Computed values

Q: What does PET-OMat-S (machine-learned potential) give for Be3Hg2S2Se3 in R3m?
A: The softest optical mode frequency at q = 0 (negative if unstable) is 23.11 1/cm.